optPBE-vdW predicts that a substitutional silicon impurity at the copper site in T′-phase lanthanum cuprate (substituted fraction x = 1/5) has a density of states within about 0.4 eV of the Fermi level of 0.175 states/eV per atom.
In the lab, Mn2GeS4 (orthorhombic, Pnma) shows an ordered moment of 4.7 μB (for Mn, 4.2 K). HSE06 gives Mn2GeS4 (#227) a density of states within about 0.4 eV of the Fermi level of 0.183 states/eV per atom, a spin polarisation near the Fermi level of 90.99 % and a largest spin moment on one atom of 4.508 μB.
HSE06 predicts that a neutral Al vacancy (next to 6 Al, 7 Cu and 1 Zr) in ZrCu7Al5 (C2) (26-atom cell, from the pure elements) (remark: doubtful: it includes the strain energy of another functional's geometry) has a formation energy of 2.28 eV.
HSE06 gives the neutral oxygen vacancy (next to 3 Mg and 3 Ni) in Mg5Ni3O8 (#166) (periodic cell with 32 atoms) (remark: doubtful: the moment doesn't fit the electron count, so bands are partly filled on this k-mesh) a calculated widest gap near the Fermi level of 1.647 eV, a calculated gap between filled and empty levels of 0.000 eV, a net spin moment of the cell of 10.5 μB and a largest spin moment on one atom of 1.696 μB.
WC gives a substitutional cadmium impurity at the indium site in TiAgZnIn (#99) (substituted fraction x = 1/8) (remark: doubtful: it includes the strain energy of another functional's geometry) a substitution energy of -0.06 eV.
r²SCAN+SOC predicts that a (010) slab of AgCu2AuSn2 (#63) (18.9 Å thick film) (remark: doubtful: it includes the strain energy of another functional's geometry) has a surface energy of 0.66 J/m².
PET-OMat-S (machine-learned potential) predicts that Fe4Pd5 (I4/mmm) has a formation energy of -0.06 eV per atom.
PBEsol predicts that a (100) slab of In6PSb5 (#5) (20.4 Å thick film) has a surface energy of 0.44 J/m².
HSE06 predicts that PbClBr (#62) has a calculated widest gap near the Fermi level of 4.364 eV and a calculated gap between filled and empty levels of 4.364 eV.
r²SCAN+SOC gives a (010) slab of HfZr2Rh3 (#71) (8.7 Å thick film) a work function of 4.14 eV.
HSE06 gives a (100) slab of Ga3Al2P5 (#5) (8.6 Å thick film) a surface energy of 1.37 J/m².
LDA gives a substitutional platinum impurity at the gold site (14-fold site) in CaY2Au3 (#123) (substituted fraction x = 1/12) (remark: doubtful: it includes the strain energy of another functional's geometry) a substitution energy of -0.52 eV.
HISS gives the (110) surface of MoRu2Ni2 (I4mm) (7.4 Å film) a work function of 4.67 eV.
optB86b-vdW predicts that SrLa3Au4 (#123) has a density of states within about 0.4 eV of the Fermi level of 0.822 states/eV per atom.
PBEsol gives FeCo4Ni8 (#12) a lattice constant a of 7.790 Å, a lattice constant b of 3.457 Å, a lattice constant c of 10.12 Å, a density of 9.303 g/cm³, a mean distance to the nearest neighbour of 2.436 Å and a β of the conventional cell of 94.75 °.
LDA gives a (100) slab of CaRhIrSn2 (#129) (4.4 Å thick film) a calculated band gap of 0.00 eV.